1. rhombohedral SnRaCl6 (space group #148): DFT-PBEsol CBM effective mass 0.60 mₑ
2. Rb4Li4TeSe3 (space group I4mm): DFT-PBEsol CBM effective mass 0.25 mₑ
3. tetragonal Bi3Mg4Cs (space group #123): DFT-PBEsol CBM effective mass 0.33 mₑ
4. GaAlSb2 (space group I-42d): hybrid DFT (HSE06) CBM effective mass 0.15 mₑ